Computed values

Crystal, Space group, System, Theory, Result
ZrTaV2Ge2, P4mm, -, LAK, E_f -0.6 eV per atom
Mg₂CdZnO₄, "P-4m2, no. 115", at 8 gigapascals, revTPSS, calculated min. direct gap 1.419 eV